Simulation summary

Compound  Space group  Theory  Result
Co₈Ga  I4/mmm  r2SCAN meta-GGA  lightness (L*) 84; a* -1; CIELAB b* (+ yellow, − blue) 6; CIE 1976 a,b chroma 6
Ti₄Ni₂C  Fd3̄m  r2SCAN meta-GGA  shear modulus of elasticity 90.4 GPa; E 233 GPa; Poisson ratio 0.29; density 5.83 g/cm^3; bulk modulus under hydrostatic loading 184 GPa; universal anisotropy 0.01
Pt₂PdIn  I4̄m2  r2SCAN meta-GGA  E_f -0.41 eV/atom
La4YSb5  I4/m  HSE06 hybrid DFT  calculated electronic band gap Eg with SOC included 0.00 eV